compound  space group  case  functional  remark  result
tetragonal KTlTe2  I4/mcm  As-for-Te substitution, 1 out of 16  r2SCAN meta-GGA  -  total spin moment per cell 1 Bohr magnetons; largest atomic spin magnetic moment 0.517 Bohr magnetons
scheelite-type BaMoO4  I41/a  Ti-for-Mo substitution, 1 out of 4  r2SCAN meta-GGA  -  total spin moment per cell 2 Bohr magnetons; largest atomic spin magnetic moment 0.691 Bohr magnetons
SrSbAsO6  P312  neutral F interstitial, 27-atom cell  DFT (PBEsol)  -  total spin moment per cell 1 Bohr magnetons; largest atomic spin magnetic moment 0.398 Bohr magnetons
CoPtF6  P-31c  Cr substituting for Co, 25% Cr  r²SCAN+rVV10  -  total spin moment per cell 11 Bohr magnetons; largest atomic spin magnetic moment 2.688 Bohr magnetons
tetragonal FeRh2Co  I-4m2  neutral Co vacancy, 32-atom supercell  DFT (PBEsol)  doubtful  total spin moment per cell 30.89 Bohr magnetons
Ca2NbN3  Cmc21  neutral Ca vacancy, 36-atom cell  r²SCAN+rVV10  -  total spin moment per cell 2 Bohr magnetons; largest atomic spin magnetic moment 0.539 Bohr magnetons
cubic Li4HF3  Pm-3m  O-for-F substitution, 1 out of 12  DFT-LDA  -  total spin moment per cell 1 Bohr magnetons; largest atomic spin magnetic moment 0.433 Bohr magnetons
tetragonal CrPd2Au  P4/mmm  Ni-for-Cr substitution, 1 out of 8  r2SCAN meta-GGA  -  total spin moment per cell 27.15 Bohr magnetons; largest atomic spin magnetic moment 3.675 Bohr magnetons
cubic HfCrFeAl  F-43m  Zn-for-Fe substitution, 1 out of 8  r²SCAN+rVV10  doubtful: the moment doesn't fit the electron count, so bands are partly filled on this k-mesh  total spin moment per cell 25.34 Bohr magnetons; largest atomic spin magnetic moment 3.369 Bohr magnetons
trigonal Ga3NPAs  P3m1  neutral H interstitial, 48-atom supercell  PBE0  doubtful  total spin moment per cell 0.000 Bohr magnetons; largest atomic spin magnetic moment 0.000 Bohr magnetons
Rb2NaP  P63/mmc  neutral Rb vacancy, 32-atom cell  r²SCAN+D4  doubtful  total spin moment per cell 0.111 Bohr magnetons; largest atomic spin magnetic moment 0.104 Bohr magnetons
orthorhombic Cu2MnGeS4  Pmn21  neutral H interstitial, 32-atom supercell  DFT-LDA  -  total spin moment per cell 19 Bohr magnetons; largest atomic spin magnetic moment 4.002 Bohr magnetons
GeSb2Te4  R3m  Co substituting for Ge, 1 in 4  optB88-vdW  doubtful: the moment doesn't fit the electron count, so bands are partly filled on this k-mesh  total spin moment per cell 2.534 Bohr magnetons; largest atomic spin magnetic moment 1.568 Bohr magnetons
hexagonal Ba2Mg2Sb2O  P63/mmc  neutral Sb vacancy, 42-atom supercell  WC  doubtful  total spin moment per cell 0.000 Bohr magnetons; largest atomic spin magnetic moment 0.000 Bohr magnetons
LiNbO3-type LiTaO3  -  Be-for-Li substitution, 1 out of 8  mBJ  doubtful  total spin moment per cell 0.377 Bohr magnetons; largest atomic spin magnetic moment 0.115 Bohr magnetons
monoclinic Sr2Ta2O7  C2/m  N-for-O substitution (3-fold site), 1 out of 21  vdW-DF-cx  -  total spin moment per cell 1 Bohr magnetons; largest atomic spin magnetic moment 0.699 Bohr magnetons